DFT results

- ordered CaHf0.25Zr0.75S3 (Pm, #6): PBE (remark: doubtful: it includes the strain energy of another functional's geometry) formation enthalpy -1.84 eV per atom
- GaB3Sb4 (P-43m): WC formation enthalpy 0.37 eV per atom
- orthorhombic CaZrO3 (Pnma): SevenNet-0 (machine-learned potential) formation enthalpy -3.28 eV per atom [lab value: formation enthalpy -1766.9 kJ/mol (298 K)]
- Si3C2Sn (Cm): rSCAN (remark: doubtful: it includes the strain energy of another functional's geometry) formation enthalpy 0.57 eV per atom
- Cd5S4Se (Imm2): PET-MAD-S 1.6 (machine-learned potential) formation enthalpy -0.81 eV per atom
- WSiC2 (P3m1): r²SCAN (remark: doubtful: it includes the strain energy of another functional's geometry) formation enthalpy 0.26 eV per atom
- In3Ga3P5Sb (Pm): PET-OMat-S (machine-learned potential) formation enthalpy -0.24 eV per atom
- spinel nickel cobalt sulfide: LDA formation enthalpy -0.74 eV per atom
- CoCuSi2 (Pmc21, #26): r²SCAN formation enthalpy -0.16 eV per atom
- TiFeSb (F-43m, #216): BLYP (remark: doubtful: it includes the strain energy of another functional's geometry) formation enthalpy -0.17 eV per atom
- Ag3Pt (Pm-3m, #221): r²SCAN (remark: doubtful: it includes the strain energy of another functional's geometry) formation enthalpy -0.01 eV per atom
- VN (vanadium nitride) (P63mc, #186): PBE (remark: doubtful: it includes the strain energy of another functional's geometry) formation enthalpy -0.83 eV per atom [lab value: VN (face centred cubic, Fm-3m): formation enthalpy -218 kJ/mol]
- cubic Laves phase lanthanum dialuminide (Fd-3m, #227): PBEsol formation enthalpy -0.51 eV per atom [lab value: formation enthalpy -36 kcal/mol (298 K)]
- Hf2Zr2N3 (R3m, #160): PET-MAD-S 1.6 (machine-learned potential) formation enthalpy -1.65 eV per atom
- Bi2SeSI2 (Pmc21, #26): LDA formation enthalpy -0.58 eV per atom
- CuAg3Cl4 (P-43m, #215): r2SCAN+D3(BJ) (remark: doubtful: it includes the strain energy of another functional's geometry) formation enthalpy -0.55 eV per atom